First-principles data

## LiSrSbS3 (P21/c, no. 14)
r2SCAN results
calculated band-gap energy: 2.1 eV

## ZrPd5Ga2 (I4/mmm)
r2SCAN results
volume-normalised absorption cross-section of a small spherical particle in water over 400–700 nm: 9.0 μm²/μm³
volume-normalised absorption cross-section of a small spherical particle in water over 700–1350 nm: 5.0 μm²/μm³

## MgNiPt4Ga2 (P4/mmm, no. 123)
r2SCAN results
minimum nickel–platinum bond distance d_min: 2.65 Å
minimum platinum–gallium bond distance d_min: 2.65 Å
minimum magnesium–platinum bond distance d_min: 2.70 Å

## SrPt2SnGe (P4/nmm, no. 129)
r2SCAN results
intensity reflection coefficient at 450 nm: 54 %
intensity reflection coefficient at 550 nm: 59 %
intensity reflection coefficient at 633 nm: 62 %
intensity reflection coefficient at 650 nm: 63 %

## Li2MoO3(TeO3) (P21/c, no. 14)
HSE06 results
calculated minimum direct band gap: 4.35 eV
calculated SOC-corrected band gap: 4.23 eV
calculated minimum vertical band gap in the presence of SOC: 4.31 eV

## BaIrInGe (P4/nmm)
r2SCAN results
Im ε_inter at ħω = 3 eV: 7.7
Im ε_inter at ħω = 5 eV: 6.3

## LiErF4 (I41/a, no. 88)
r2SCAN results
average electron effective mass: 0.59 m₀

## InTaO4 (indium orthotantalate) (Cmmm, no. 65)
r2SCAN results
slope of E_g versus pressure: 13.1 meV/GPa
calculated dE_g/d ln V: -2.46 eV
calculated derivative of the smallest direct gap with respect to ln V: -2.46 eV
bulk modulus under hydrostatic loading: 188 GPa
expt.: InTaO4 (wolframite, P2/c): bulk modulus = 179 GPa

## InPO4 (indium(III) phosphate) (I41/amd, no. 141)
r2SCAN shifted to the HSE06 gap results
ordinary index n_o at 589 nm (E ⊥ c): 1.75
refractive index along the c axis at 589 nm: 1.81
expt.: InPO4 (orthorhombic, Cmcm): refractive index = 1.623 (greatest principal value)

## Lu(ClO4)3·3H2O (P-1)
HSE06 results
calculated band-gap energy: 7.9 eV

## Hf2NiB2 (Cmmm)
r2SCAN results
density of states at the Fermi level: 0.42 per eV per atom

## FrLiSO4 (Pnma)
r2SCAN results
V_zz(Fr): 9.07 ×10²¹ V/m²
asymmetry parameter η of the Fr EFG tensor: 0.24
V_zz(Li): -0.039 ×10²¹ V/m²
asymmetry parameter η of the Li EFG tensor: 0.94
magnitude of the Li quadrupole coupling constant: 0.038 MHz
highest zero-field quadrupole resonance frequency of the Li nuclei: 0.022 MHz